{"formula": "CuPdBa", "sg": "Imma", "xc": "r2SCAN+rVV10", "remark": "with most of the surface rearranged", "mean specific surface energy of the Wulff polyhedron [J/m^2]": 0.64, "fraction of the Wulff shape covered by the predominant {hkl} family [%]": 24, "particle flatness (Wulff model)": 1, "crystal elongation from the Wulff construction": 1.04, "equilibrium crystal shape (ECS) sphericity Ψ": 0.96, "energy of formation of a 5 nm nanocrystal [eV atom⁻¹]": -0.158}
{"formula": "InSc5N5", "sg": "P4/mmm", "xc": "DFT (r2SCAN)", "mean specific surface energy of the Wulff polyhedron [J/m^2]": 0.53, "fraction of the Wulff shape covered by the predominant {hkl} family [%]": 71, "particle flatness (Wulff model)": 5.24, "crystal elongation from the Wulff construction": 1, "equilibrium crystal shape (ECS) sphericity Ψ": 0.59, "energy of formation of a 5 nm nanocrystal [eV atom⁻¹]": -1.780}
{"formula": "Ti3CsO6", "sg": "Cmcm", "xc": "DFT (r2SCAN)", "mean specific surface energy of the Wulff polyhedron [J/m^2]": 0.48, "fraction of the Wulff shape covered by the predominant {hkl} family [%]": 49, "particle flatness (Wulff model)": 1.89, "crystal elongation from the Wulff construction": 1.01, "equilibrium crystal shape (ECS) sphericity Ψ": 0.82, "energy of formation of a 5 nm nanocrystal [eV atom⁻¹]": -3.022}
{"formula": "MgTe", "sg": "P63/mmc", "case": "face: (1 0 4)", "xc": "r2SCAN+rVV10", "mean specific surface energy of the Wulff polyhedron [J/m^2]": 0.56, "fraction of the Wulff shape covered by the predominant {hkl} family [%]": 39, "particle flatness (Wulff model)": 1, "crystal elongation from the Wulff construction": 1.11, "equilibrium crystal shape (ECS) sphericity Ψ": 0.96, "energy of formation of a 5 nm nanocrystal [eV atom⁻¹]": -0.888}